DFT results

Compound; Space group; Theory; Remark; Bulk modulus [GPa]; experiment
CoCuAl; No. 156; EAM (force field); doubtful: it relaxed to a cell whose proportions differ from the given one's by over 8%; 83; -
AgSnTeSe; R3m; MACE-MPA-0 (machine-learned potential); -; 48; -
NbNiAl2; I-4m2; PBEsol; -; 152; -
Na₂SbPN₄; No. 82; PBEsol; -; 92; -
face-centered cubic aluminum; -; EAM (force field); -; 81; bulk modulus = 70 GPa
ZrTiPb2; Pmma; PET-MAD-S 1.6 (machine-learned potential); doubtful; 83; -
Ti₃Co₃GeSi₂; No. 189; MACE-MPA-0 (machine-learned potential); -; 182; -
Zn₅S₂Se₂Te; No. 160; MACE-MPA-0 (machine-learned potential); -; 54; -
Mg₄SnSiO₈; No. 216; SevenNet-0 (machine-learned potential); -; 144; -
L10 AgAu; -; EAM (force field); -; 137; -
HfZr₃Ge₄Si₄; No. 21; PET-OMat-S (machine-learned potential); -; 118; -
Zr₂PbSi; No. 31; MACE-MPA-0 (machine-learned potential); -; 83; -